First-principles data

Compound  Symmetry  System  Method  Remark  Result
La3Cr2N6  I4/mmm  AFM, alternating (100) planes  PBEsol  -  net spin moment 0.0 μB/atom
SrSnS2  Amm2  -  HSE06  doubtful: it includes the strain energy of another functional's geometry  formation energy from the elements -1.3 eV per atom